## gas-phase reaction between WOCl4 and HBr yielding the addition product W(OH)BrCl4
ωB97X-D3(BJ) results
q_Hirshfeld(W) in the product: 0.61 e

## the gas-phase reaction WCl5 + cyclo[OSiH2OSiH2OSiH2OSiH2] → W(OSiH2OSiH2OSiH2OSiH2Cl)Cl4, second reactant: a molecular model of a siloxane ring of four Si; surface modeled: silica
ωB97X-D3(BJ) results
remark: the new group bends back onto the metal, which a surface may not allow
q_Hirshfeld(W) in the product: 0.57 e
Hirshfeld atomic charge of the silicon at the reaction centre in the product: 0.40 e